DFT results

* Sc2Co3Si in P6_3/mmc: r2SCAN+rVV10 density of states within about 0.4 eV of the Fermi level 0.924 states/eV per atom
* PtAgF6 in R-3, O substituting for F, 1 in 24: r2SCAN+SOC density of states within about 0.4 eV of the Fermi level 0.600 states/eV per atom
* LiTlSSe in I2_12_12_1: MACE-MPA-0 (machine-learned potential) bulk modulus 27 GPa
* Y8C3N in R-3m: SCAN+rVV10 density of states within about 0.4 eV of the Fermi level 0.685 states/eV per atom
* Ca2Pt4ZnSn3 in P-4m2, neutral missing Sn atom (4-fold site), 30-atom cell, from the pure elements: DFT (PBEsol) formation energy 2.17 eV
* Mg3PdAl3Ge2 in P-62m, (10-10) surface, 17.5 Å film: DFT (PBEsol) density of states within about 0.2 eV of the Fermi level 0.307 states/eV per atom
* ordered CdS0.6Se0.4 in C2, neutral Se-on-S antisite defect (site 1 of 2), 30-atom cell, from the pure elements: r2SCAN+D3(BJ) (remark: doubtful: it includes the strain energy of another functional's geometry) formation energy 0.21 eV
* LaPd9In2 in P4/mmm, Cd substituting for In, 1 in 4: r2SCAN+D3(BJ)+SOC density of states within about 0.4 eV of the Fermi level 0.642 states/eV per atom